First-principles data

Calculations on EuB2O4 (Pbcn) with r2SCAN yield a B/G of 2.03, a speed of sound (longitudinal) of 5.26 km s⁻¹, a shear wave velocity of 2.87 km s⁻¹, a mean sound velocity vm of 3.20 km s⁻¹, a ΘD of 413 K and a minimum lattice contribution to the thermal conductivity of 1.2 W/m-K.
With r2SCAN, we obtain for La2Cu2Al3 (C2/m) an elastic tensor component C44 of 54.9 GPa, an elastic tensor component C55 of 32.1 GPa, an elastic tensor component C66 of 47.4 GPa, an elastic tensor component C15 of -8.6 GPa, an elastic tensor component C25 of -4.4 GPa and an elastic tensor component C35 of 11.9 GPa.
With r2SCAN, we obtain for MgAg4Al3 (C2/m) a maximum ρλ over the transport axes of 24.6 ×10⁻¹⁶ Ω m².
With r2SCAN, we obtain for tetragonal Al2Pt3Ta (P4/mmm) a mean Bader effective charge QB of Ta of 1.15 e, a mean Bader effective charge QB of Pt of -1.81 e and a mean Bader effective charge QB of Al of 2.13 e.